InAl₆P₄Sb₃ in #8; TASK; electron effective mass 0.35 m_e
Ga₃AlP₃N in #160; HISS+SOC; electron effective mass 0.22 m_e
AgBGeO₄ in #82; PBEsol; electron effective mass 0.38 m_e
CsYIn₂Br₅Cl in #1; HISS (remark: doubtful); electron effective mass 1.05 m_e
In₆P₅As in #25; LDA; electron effective mass 0.03 m_e
In₃AsO₄ in #173; HSE06; electron effective mass 0.53 m_e
Rb₄H₃I in #221; r2SCAN; electron effective mass 0.55 m_e
CdIn₄P₄Se in #160; PBEsol; electron effective mass 0.04 m_e
Y₂S₂Te in #164; r2SCAN; electron effective mass 0.61 m_e
half-Heusler TiIrAs; PBEsol (remark: doubtful); electron effective mass 0.25 m_e
InGa₂AlP₃Sb in #8; HISS; electron effective mass 0.21 m_e
MgSnF6 in P312; LDA; electron effective mass 0.57 m_e
BaSrCrTaO₆ in #216; PBEsol (remark: not the ground state); electron effective mass 0.54 m_e
rubidium sodium lithium telluride Rb₂NaLiTe₂ in #115; r2SCAN; electron effective mass 0.25 m_e
Al3GaTe2SeS in Cm; LDA; electron effective mass 0.32 m_e
Sn₂Ge₂STe₂Se in #6; rVV10; electron effective mass 0.24 m_e